Simulation summary

CH$_{3}$O adsorbed on the Ir(111) surface with 1.9 preadsorbed acetylacetonate ligands per nm², 1.61 nm² cell, acac: acetylacetonate | optB88-vdW//rev-vdW-DF2 (remark: the same calculation in rev-vdW-DF2 missed its lab check on clean surfaces) | formation energy w.r.t. CH$_{4}$(g) + H$_{2}$O(g) + H$_{2}$(g) 0.86 eV
zinc-blende ZnS (space group F-43m), interstitial Fe | hybrid DFT (HSE06) | nearest-neighbour distance d$_{NN}$ of Fe (neighbour: S), charge +2 2.32 Å | nearest-neighbour distance d$_{NN}$ of Fe (neighbour: S), charge +1 2.33 Å | nearest-neighbour distance d$_{NN}$ of Fe (neighbour: S), charge 0 2.22 Å
interstitial H near the Al$_{2}$SiO$_{5}$/GaN(0001) interface, in GaN, 3.9 Å from the Ga-face GaN(0001)/Al$_{2}$SiO$_{5}$ interface (no. 1), bonded to 1 N for q = +1 and 3 Ga for q = -1 | hybrid DFT (HSE06) (remark: one site in one model; its depth differs with its charge) | net magnetic moment (spin only) in charge state -1 0.00 μ_B | minimum bond length at the H atom (H–Ga bond), charge state -1 1.739 Å | net atomic charge on the H atom from IAO population analysis, charge state -1 -0.24 e
diamond cubic elemental silicon (space group Fd-3m), Zn at a substitutional site ($\mathrm{Zn_{Si}}$) | hybrid DFT (HSE06) | q$_{max}$ (stable charge states) 0.00 e | lowest thermodynamically stable charge state -2 e